Simulation summary

[PBEsol ΔSCF on r2SCAN+rVV10 geometries] dehydrated a-SiO₂ (strained, exposed Si sites, 1.4 free OH nm⁻²), F atom (in CF2; bonded to C; one of 2 alike) of reacted CF2 (inserted into a surface Si-O bond), 0.69 nm⁻² coverage (remark: not checked against measurements; one small patch, and a learned potential made the glass; the surface is metastable, as it has a lower form; other products may be lower): core-level F 1s binding-energy shift (relative to F bonded to C in gaseous CF2) = -2.72 eV